DFT results

## SnZn2GeN4 (Pmn21)
r2SCAN results
computed smallest valence-to-conduction band separation at the same k-point: 1.03 eV

## SnGeO4 (Cmmm)
HSE06 results
computed smallest valence-to-conduction band separation at the same k-point: 3.06 eV
ρ_calc: 6.66 g/cm³
formation energy ΔEcp relative to the most competing phases: 51 meV per atom

## BiRbSiS4 (P21/c)
HSE06 results
computed smallest valence-to-conduction band separation at the same k-point: 2.95 eV

## Na3Ti2Si2O12P (Cc)
HSE06 results
computed smallest valence-to-conduction band separation at the same k-point: 4.79 eV
ρ_calc: 3.04 g/cm³
formation energy ΔEcp relative to the most competing phases: 24 meV per atom